We ran r2SCAN+SOC on a Sr_Mo center in A15 Mo3Ge in Pm-3n (1 in 24) and found that its DOS near E_F (about ±0.4 eV) is 0.494 states/eV per atom.

We ran r2SCAN meta-GGA on a neutral C_Si center in C1 Mn2 Sc2 Si2 in I4/mmm (35-atom cell) and found that its DOS near E_F (about ±0.4 eV) is 0.621 states/eV per atom, its spin polarization P close to the Fermi level is 3.52 %, its net μ_spin per cell is 16.53 Bohr magnetons and its max. atomic spin moment m_s is 2.575 Bohr magnetons.

We ran r2SCAN-L on a P_N center in Ga2 N1 V3 in P4132 (1 in 4) and found that its DOS near E_F (about ±0.4 eV) is 0.659 states/eV per atom.

When a Na_Cd center in cadmium(II) selenide in Fm-3m (1 in 16) is calculated with DFT (PBEsol), the DOS near E_F (about ±0.4 eV) is 0.416 states/eV per atom.

When a neutral V_N center (next to 3 Al) in ordered In1.5Al1.5N2As in Cm (36-atom cell) is calculated with HSEsol, the DOS near E_F (about ±0.4 eV) is 0.128 states/eV per atom.

We ran DFT (PBEsol) on a Sn_Zn center (5-fold site) in Al2 Ca1 Zn2 in P4/nmm (5% Sn) and found that its DOS near E_F (about ±0.4 eV) is 0.334 states/eV per atom.

We ran r2SCAN meta-GGA on Zn substituting for In in Cu2InMnSe4 in I-42m (1 in 4) and found that its DOS near E_F (about ±0.4 eV) is 0.413 states/eV per atom, its spin polarization P close to the Fermi level is 59.07 %, its net μ_spin per cell is 15 Bohr magnetons and its max. atomic spin moment m_s is 4.215 Bohr magnetons.

When Ir6 Mn1 Ti5 in Immm is calculated with r2SCAN meta-GGA, the DOS near E_F (about ±0.4 eV) is 0.562 states/eV per atom, the spin polarization P close to the Fermi level is -15.95 % and the max. atomic spin moment m_s is 3.424 Bohr magnetons.

We ran r2SCAN meta-GGA on a neutral N_i center in Ga5 Pd1 in I4/mcm (24-atom cell) and found that its DOS near E_F (about ±0.4 eV) is 0.231 states/eV per atom.

We ran DFT (PBEsol) on a neutral Ir vacancy (site 3 of 3) in Y2Ir4GaGe3 in P-4m2 (30-atom cell) and found that its DOS near E_F (about ±0.4 eV) is 0.485 states/eV per atom.

When a neutral V_C center (next to 5 Nb and 1 Ta) in ordered Ta0.5Nb0.5C in P4/nmm (32-atom cell) is calculated with r2SCAN meta-GGA, the DOS near E_F (about ±0.4 eV) is 0.309 states/eV per atom.

When calcium nickel nitride in P42/mmc is calculated with DFT-LDA, the DOS near E_F (about ±0.4 eV) is 0.482 states/eV per atom.

We ran HSEsol on a Sb_Te center (site 3 of 5) in low-temperature triclinic iridium ditelluride (1 in 30) and found that its DOS near E_F (about ±0.4 eV) is 0.332 states/eV per atom.

We ran r2SCAN+rVV10 on a neutral V_B center in B1 Nb1 Pt1 in Cmcm (30-atom cell) and found that its DOS near E_F (about ±0.4 eV) is 0.428 states/eV per atom.

We ran HSE06 hybrid DFT on a Hf_Yb center in Cl1 H2 O2 Yb1 in P21/m (25% Hf) and found that its DOS near E_F (about ±0.4 eV) is 0.284 states/eV per atom.

We ran HSE06 hybrid DFT on Ga3 Hf1 Tl6 Zr2 in Fmmm and found that its DOS near E_F (about ±0.4 eV) is 0.291 states/eV per atom, its ω_max(Γ) of the simulation cell is 175.7 cm^-1 and its enthalpy of mixing ΔH_mix from the I4/mmm end members ZrTl2Ga and HfTl2Ga is -0.502 meV/atom.

We ran rev-vdW-DF2 on a neutral Vac_Rh center in Rh2 Ta3 V3 in R32 (32-atom cell) and found that its DOS near E_F (about ±0.4 eV) is 1.008 states/eV per atom.

We ran r2SCAN meta-GGA on a Cu_Pd center (site 1 of 3) in ordered LaPd2Ga1.5Al0.5 in C222 (1 in 12) and found that its DOS near E_F (about ±0.4 eV) is 0.630 states/eV per atom.

When Cu1 Mn1 S6 Sn2 in Pm is calculated with r2SCAN+rVV10, the DOS near E_F (about ±0.4 eV) is 0.215 states/eV per atom, the spin polarization P close to the Fermi level is 30.03 % and the max. atomic spin moment m_s is 4.128 Bohr magnetons.

We ran LAK on PtPd3As in C2/m and found that its DOS near E_F (about ±0.4 eV) is 0.451 states/eV per atom.

We ran DFT-LDA on Y4CSeS2 in P2/m and found that its DOS near E_F (about ±0.4 eV) is 0.288 states/eV per atom.

We ran TASK on Cr1 Pd1 Rh6 in P4/mmm (remark: doubtful) and found that its DOS near E_F (about ±0.4 eV) is 1.059 states/eV per atom, its spin polarization P close to the Fermi level is -23.89 % and its max. atomic spin moment m_s is 3.297 Bohr magnetons.

We ran HISS on Co1 Pd1 V2 in P4/mmm and found that its DOS near E_F (about ±0.4 eV) is 0.609 states/eV per atom.

When a neutral V_Ti center in Ni4 Pd1 Ti1 in F-43m (24-atom cell) is calculated with HSE06 hybrid DFT, the DOS near E_F (about ±0.4 eV) is 0.671 states/eV per atom.